First-principles data

| crystal | symmetry | case | method | remark | result |
|---|---|---|---|---|---|
| cubic GaAs | F-43m | H_i at the As core of the perfect 60° dislocation, Burgers vector 1/2⟨110⟩, line along ⟨110⟩, glide plane (111), core structure: glide set, with a 5/7 ring and a single period, one defect per 16.0 Å of line | HSE06 on r²SCAN geometries | the same calculation in r2SCAN missed its lab check in Si; includes the potential of a charged line, which depends on the cell | binding energy to the dislocation (positive if they attract, Fermi level 0.17 eV above the valence band) 1.40 eV; binding energy to the dislocation (positive if they attract, Fermi level 1.08 eV above the valence band) 1.07 eV |
| InP | F-43m | Ni on In's site at the perfect screw dislocation, Burgers vector 1/2⟨110⟩, line along ⟨110⟩, core structure: glide set, reconstructed with a double period, one defect per 16.7 Å of line | r²SCAN | this method missed its lab check in Si | binding energy to the dislocation (positive if they attract, Fermi level 0.25 eV above the valence band) 0.84 eV; binding energy to the dislocation (positive if they attract, Fermi level 0.93 eV above the valence band) 0.19 eV |